DFT results

[HSE06-D3(BJ)//r2SCAN+rVV10] Si(110) with a monolayer of H (one on each outermost Si atom), etch step (*Si)(*SiH)SiF2 + HF(g) + HF(g) → (*SiH)SiF3 + *SiH + HF(g) (HF breaking the Si-Si back bond, with a second HF as the proton's relay; once the site has reacted with 1 HF), 1.25 nm² cell (remark: not checked against measurements): ΔE_ads of the co-adsorbed reactant pair (negative if favorable) = -0.66 eV, overall reaction energy (isolated reactants to isolated products) = -1.76 eV, energy change on forming the adsorbed products from the separated reactants = -1.84 eV, desorption energy of the gas-phase product = 0.09 eV
[ωB97M-V//r2SCAN+rVV10] amorphous SiO₂ surface with an OH density of 4.1 nm⁻², etch step (*O)SiF3 + HF(g) + HF(g) → *OH + HF(g) + SiF4(g) (HF breaking the last Si-O back bond, with a second HF as the proton's relay; once the site has reacted with 2 HF), at a site where one Si atom starts bonded to F at 1.56, F at 1.57, F at 1.57, O at 1.60 Å, 1.45 nm² cell (remark: not checked against measurements; one patch of a glass that a learned potential made; one site of one small amorphous model; the surface is metastable, as it has a lower form): pre-reaction coadsorption energy of both molecules, negative when bound = -0.93 eV, overall reaction energy, separated reactants to separated products = 0.02 eV, most favorable ΔEr among the sites examined, with reactants and products both at infinite separation = -0.16 eV, energy of the adsorbed product state with respect to the separated reactants = -0.75 eV
[RPBE//r2SCAN+rVV10] β-Si₃N₄(0001) with 6.0 × 10¹⁴ NH₂/cm² and 6.0 × 10¹⁴ NH/cm², etch step (*N)2(*NH)SiBr + HF(g) + H2O(g) → (*N)2(*NH)SiF + HBr(g) + H2O(g) (HF replacing Br, with H2O as the proton's relay), 1.50 nm² cell (remark: not checked against measurements): ΔE_ads of the co-adsorbed reactant pair (negative if favorable) = -0.68 eV, overall reaction energy (isolated reactants to isolated products) = -0.73 eV, energy change on forming the adsorbed products from the separated reactants = -0.93 eV, total desorption energy of the two gaseous products = 0.20 eV
[HSE06-D3(BJ)//r2SCAN+rVV10] Ge(111) with a monolayer of H (one on each outermost Ge atom), etch step (*Ge)3GeH + HF(g) + HF(g) → (*Ge)3GeF + HF(g) + H2(g) (HF replacing H, with a second HF as the proton's relay), 1.25 nm² cell (remark: not checked against measurements): ΔE_ads of the co-adsorbed reactant pair (negative if favorable) = -0.48 eV, overall reaction energy (isolated reactants to isolated products) = -0.23 eV, energy change on forming the adsorbed products from the separated reactants = -0.70 eV, total desorption energy of the two gaseous products = 0.47 eV
[r2SCAN+rVV10] Si0.5Ge0.5(100), with OH on each dimer's Si and H on its Ge, on alternate sides of the row, etch step (*Ge)2(*GeH)Si(OH) + HF(g) + HF(g) → (*Ge)2(*GeH)SiF + HF(g) + H2O(g) (HF replacing OH, with a second HF as the proton's relay), at the Si that starts bonded to O at 1.66, Ge at 2.39, Ge at 2.39 and Ge at 2.46 Å, whose 1.66 Å bond breaks, 1.22 nm² cell (remark: not checked against measurements; one random arrangement of the alloy): ΔE_ads of the co-adsorbed reactant pair (negative if favorable) = -1.21 eV, overall reaction energy (isolated reactants to isolated products) = -0.38 eV, energy change on forming the adsorbed products from the separated reactants = -1.33 eV, total desorption energy of the two gaseous products = 0.95 eV